crystal & space group & system & functional & result \\
\hline
Ti8Ta2Rh & C2/m & - & r2SCAN & average Bader charge of Ti 0.70 e; average Bader charge of Ta -1.44 e; average Bader charge of Rh -2.66 e \\
RbTiSe$_{2}$S & P$\bar{1}$ & - & r2SCAN+rVV10 & average Bader charge of Rb 0.82 e; average Bader charge of Ti 1.76 e; average Bader charge of Se -0.76 e; average Bader charge of S -1.06 e \\
K2UI2Br4 & C2/m, monoclinic & - & r2SCAN+U & largest spin magnetic moment in an atom-centered sphere 1.97 μ_B \\
Bi$_{2}$CuFeO$_{6}$ & R3 & - & r2SCAN+U & hole effective mass in the ab plane 1.1 m0; c-axis hole effective mass 1.6 m0 \\
La$_{7}$Rh$_{3}$ & P6$_{3}$mc & - & r2SCAN & interband contribution to ε$_{2}$ at 0.5 eV 105; interband contribution to ε$_{2}$ at 0.75 eV 61; interband contribution to ε$_{2}$ at 1 eV 47; interband contribution to ε$_{2}$ at 1.25 eV 35; interband contribution to ε$_{2}$ at 1.5 eV 28; interband contribution to ε$_{2}$ at 2 eV 19 \\
SrIrO3 & Cmcm & - & r2SCAN & N(E$_{F}$) including spin-orbit coupling 0.38 per eV per atom \\
Ni$_{2}$Al$_{5}$ & P6$_{3}$/mmc & - & r2SCAN & absorption cross section per unit volume of a small sphere in water from 400 to 700 nm 11 μm²/μm³; absorption cross section per unit volume of a small sphere in water from 700 to 1350 nm 4.4 μm²/μm³ \\
CsAmCdPo3 & Cmcm & - & r2SCAN+rVV10 & calculated VBM–CBM gap 0.00 eV \\
BaSr$_{6}$Mg & Amm2 & - & r2SCAN & 44 component of the elastic stiffness tensor in Voigt notation 0.6 GPa; 55 component of the elastic stiffness tensor in Voigt notation 11.6 GPa; 66 component of the elastic stiffness tensor in Voigt notation 11.4 GPa \\
Sr$_{2}$Ge$_{3}$O$_{8}$ & C2/m & - & GW (G0W0@r2SCAN) & calculated VBM–CBM gap 5.43 eV \\
K$_{3}$Pa$_{2}$NpN$_{6}$ & C2/m & Mössbauer hyperfine parameters of 237Np & r2SCAN & Np Mössbauer shift δ (w.r.t. NpAl$_{2}$) -26 mm/s \\
Ba$_{6}$As$_{2}$PO & P2$_{1}$/c & - & r2SCAN+rVV10 & ω$_{p}$ 0.75 eV; rms band velocity at the Fermi level 1.55 ×10⁵ m/s; interconnect figure of merit ρλ 149 ×10⁻¹⁶ Ω m²; ħω_p,min 0.58 eV; largest principal plasma frequency 0.92 eV; resistivity–mean free path product along the best axis 101 ×10⁻¹⁶ Ω m² \\